With PBEsol (partly with r2SCAN force constants) + T-matrix and Boltzmann transport, we obtain for hydrogen substituting for carbon (HC) in 3C-carborundum (uncharged, unpaired electrons: 1, H shifted off its ideal site, 1E20 defects per cm³) (remark: the same calculation in r2SCAN missed its lab check; leaves out scattering by the defect's spin or reorientation; may not be converged in the phonon mesh; from a small supercell, whose images affect the defect strongly) a phonon thermal conductivity degradation (T = 300 K) of 64 % and an increase in thermal resistivity at 300 K of 3.7 m K/kW.
Calculations on interstitial H in wurtzite ZnO (P63mc) (charge +1, no free-carrier scattering, 1e20 defects/cm³, averaged over directions) with r2SCAN + T-matrix and Boltzmann transport (remark: this method missed its lab check on dopants that give free carriers; the defect's scattering is probably a little low; rough, as an atom is too loosely held to be harmonic) yield a phonon thermal conductivity degradation (T = 300 K) of 41 % and an increase in thermal resistivity at 300 K of 15 m K/kW.
With HSE06 (partly with r2SCAN force constants) + T-matrix and Boltzmann transport, we obtain for H on P's site in zinc-blende InP (F-43m) (neutral, H relaxed off the site, like an interstitial beside a vacancy, 1e20 defects/cm³) (remark: the same calculation in r2SCAN missed its lab check) a phonon thermal conductivity degradation (T = 300 K) of 74 % and an increase in thermal resistivity at 300 K of 40 m K/kW.
With PBEsol (partly with r2SCAN force constants) + T-matrix and Boltzmann transport, we obtain for strontium substituting for indium (SrIn) in cubic indium sesquioxide (1 × 10²⁰ cm⁻³ defects in the -1 charge state on S₆ indium sites, excluding phonon scattering by free carriers) (remark: the same calculation in r2SCAN missed its lab check on dopants that give free carriers; the defect's scattering is probably a little low) a phonon thermal conductivity degradation (T = 300 K) of 9.0 % and an increase in thermal resistivity at 300 K of 7.7 m K/kW.
With PBEsol (partly with r2SCAN force constants) + T-matrix and Boltzmann transport, we obtain for tin substituting for arsenic (SnAs) in aluminium arsenide (-1 charge state, 1 × 10²⁰ defects per cm³, excluding phonon scattering by free carriers) (remark: the same calculation in r2SCAN missed its lab check on dopants that give free carriers; the defect's scattering is probably a little low) a phonon thermal conductivity degradation (T = 300 K) of 49 % and an increase in thermal resistivity at 300 K of 13 m K/kW.
Calculations on cadmium substituting for gallium (CdGa) in gallium mononitride (charge state -1, free-carrier scattering neglected, defect concentration 1 × 10²⁰ cm⁻³, directionally averaged) with r2SCAN + T-matrix and Boltzmann transport (remark: this method missed its lab check on dopants that give free carriers; the defect's scattering is probably a little low) yield a phonon thermal conductivity degradation (T = 300 K) of 49 % and an increase in thermal resistivity at 300 K of 4.1 m K/kW.
With HSE06 (partly with r2SCAN force constants) + T-matrix and Boltzmann transport, we obtain for lithium substituting for gallium (LiGa) in rhombohedral IGZO (R3m, No. 160) (ordered structure, charge state -2, phonon-carrier scattering neglected, defect concentration 1×10²⁰ cm⁻³, directionally averaged) (remark: the same calculation in r2SCAN missed its lab check on dopants that give free carriers; the defect's scattering is probably a little low; the real, disordered material conducts heat much less well; probably a little high, from the phonon mesh) a phonon thermal conductivity degradation (T = 300 K) of 15 % and an increase in thermal resistivity at 300 K of 7.0 m K/kW.
With r2SCAN + T-matrix and Boltzmann transport, we obtain for N on O's site in rutile SnO2 (P42/mnm) (neutral, 1 unpaired electron, 1e20 defects/cm³, averaged over directions) (remark: this method missed its lab check; leaves out scattering by the defect's spin or reorientation) a phonon thermal conductivity degradation (T = 300 K) of 3.3 % and an increase in thermal resistivity at 300 K of 0.72 m K/kW.
With r2SCAN + T-matrix and Boltzmann transport, we obtain for oxygen substituting for nitrogen (ON) in beta-trisilicon tetranitride (N 2c site on the threefold axis, +1 charge state, free-carrier scattering neglected, defect concentration 1 × 10²⁰ cm⁻³, directionally averaged) (remark: this method missed its lab check on dopants that give free carriers; the defect's scattering is probably a little low; this method makes the pure crystal's conductivity far too high; a defect's relative effect may be much too large) a phonon thermal conductivity degradation (T = 300 K) of 8.8 %.
With PBEsol (partly with r2SCAN force constants) + T-matrix and Boltzmann transport, we obtain for C on Al's site in AlSb (F-43m) (charge +1, no free-carrier scattering, 1e20 defects/cm³) (remark: the same calculation in r2SCAN missed its lab check on dopants that give free carriers; the defect's scattering is probably a little low) a phonon thermal conductivity degradation (T = 300 K) of 38 % and an increase in thermal resistivity at 300 K of 15 m K/kW.
Calculations on a substitutional beryllium impurity (BeGe) in germanium (-2 charge state, 1 × 10²⁰ defects per cm³, excluding phonon scattering by free carriers) with PBEsol (partly with r2SCAN force constants) + T-matrix and Boltzmann transport (remark: the same calculation in r2SCAN missed its lab check on dopants that give free carriers; from a small supercell, whose images affect the defect strongly; the host's gap nearly or wholly closes in this functional) yield a phonon thermal conductivity degradation (T = 300 K) of 21 % and an increase in thermal resistivity at 300 K of 5.2 m K/kW.
Calculations on fluorine in an interstitial position (Fᵢ) in zinc blende GeSi (ordered approximant, net defect charge -1 e, 1×10²⁶ defects/m³, e-ph scattering omitted) with PBEsol (partly with r2SCAN force constants) + T-matrix and Boltzmann transport (remark: the same calculation in r2SCAN missed its lab check on dopants that give free carriers; the real, disordered material conducts heat much less well) yield a phonon thermal conductivity degradation (T = 300 K) of 33 % and an increase in thermal resistivity at 300 K of 4.4 m K/kW.